Simulation summary

- VMoN2(11-20) surface (P-6m2), thickness t = 7.1 Å: PBE ⟨d_NN⟩ 2.035 Å, film thickness (nucleus to nucleus) 5.457 Å, minimum nearest-neighbour distance 1.940 Å
- LaBiOSe2(100) surface (P4/nmm), thickness t = 8.2 Å: PBEsol ⟨d_NN⟩ 2.511 Å, film thickness (nucleus to nucleus) 6.595 Å, minimum nearest-neighbour distance 2.255 Å
- L10 NiCu(110) surface (P4/mmm), thickness t = 7.0 Å: PBEsol ⟨d_NN⟩ 2.425 Å, film thickness (nucleus to nucleus) 5.235 Å, minimum nearest-neighbour distance 2.401 Å
- ReSi (P213), (001) surface, 7.1 Å film: PBEsol ⟨d_NN⟩ 2.438 Å, film thickness (nucleus to nucleus) 5.745 Å, minimum nearest-neighbour distance 2.403 Å
- theta-Al2Cu(100) surface (I4/mcm), thickness t = 9.1 Å: PBE ⟨d_NN⟩ 2.487 Å, film thickness (nucleus to nucleus) 7.328 Å
- TiSnO4(100) surface (Pmn2_1), thickness t = 6.2 Å: PBEsol ⟨d_NN⟩ 1.875 Å, film thickness (nucleus to nucleus) 5.157 Å, minimum nearest-neighbour distance 1.780 Å
- FeSe2 (iron diselenide) (Pa-3), (001) surface plane, thickness t = 11.4 Å: PBEsol (remark: doubtful) ⟨d_NN⟩ 2.300 Å, film thickness (nucleus to nucleus) 9.902 Å, minimum nearest-neighbour distance 2.241 Å
- W2MoN3(10-10) surface (P-62m), thickness t = 17.2 Å: PBE ⟨d_NN⟩ 2.158 Å, film thickness (nucleus to nucleus) 15.69 Å, minimum nearest-neighbour distance 2.074 Å